We ran DFT-LDA on cubic MgO6ReSr2 (space group Fm-3m) and found that its net moment is 0.00 μB per atom.
We ran r²SCAN on CaFe4O7 (space group C2/c) and found that its net moment is 0.00 μB per atom.
When cubic CdCu2O4 (space group Fd-3m) is calculated with DFT-LDA, the net moment is 0.24 μB per atom.
When rhombohedral Bi2CoGeO6 (space group R3) (biaxially strained by -2.25% in the (0001) plane) is calculated with r²SCAN, the net moment is 0.30 μB per atom.
We ran vdW-DF-C09 on orthorhombic HfO8Ti2V (space group Cmmm) (uniaxial strain ε = +0.8% along [100]) and found that its net moment is 0.08 μB per atom.
We ran WC on a 2D sheet of MoSe8TiZr2 and found that its net moment is 0.03 μB per atom.
When MnFe2Pt2Co7 (space group Pmm2) (+4.5% shear strain between [100] and [010]) is calculated with r²SCAN, the net moment is 1.93 μB per atom.
We ran GGA-PBEsol on MnFe2Co3Ni6 (space group Pmm2) and found that its net moment is 1.37 μB per atom.
When orthorhombic BaLa3Ni2O8 (space group Amm2) is calculated with PBE+U, the net moment is 0.21 μB per atom.
When Sr2RuSnO6 (space group I4/m) (+2.4% uniaxial strain along [100], other dimensions held) is calculated with vdW-DF-C09 (remark: not the ground state), the net moment is 0.20 μB per atom.
When orthorhombic CoFe2NiPd2 (space group Amm2) (uniaxial strain ε = +1.5% along [010]) is calculated with GGA-PBE, the net moment is 1.49 μB per atom.
We ran AM05 on rock-salt vanadium(II) oxide (+3% equibiaxial strain in (110), other strain components zero) and found that its net moment is 0.00 μB per atom.